Simulation summary

1. aluminium nitride, Ge atom occupying an Al lattice site next to a Li atom occupying an Al lattice site, charge 0, spin 1/2, about Cs symmetry, nucleus: Al with 4 N at 1.87 to 1.91 Å, 1.89 Å from the atom with the most spin, mean of 2 alike: PBEsol on HSE06 geometries (remark: the isotropic part lacks core polarization) isotropic ²⁷Al hyperfine coupling a -19.5 MHz, axial ²⁷Al hyperfine coupling b (A∥ = a + 2b) 0.69 MHz
2. alpha-aluminium oxide, Si atom occupying an Al lattice site next to an Y atom occupying an Al lattice site, charge 0, spin 1/2, about C3 symmetry, nucleus: Al with 6 O at 1.77 to 2.11 Å, 2.91 Å from the atom with the most spin, mean of 3 alike: PBEsol on HSE06 geometries (remark: this charge is never the stable one; the isotropic part lacks core polarization) isotropic ²⁷Al hyperfine coupling a -3.69 MHz, axial ²⁷Al hyperfine coupling b (A∥ = a + 2b) 0.53 MHz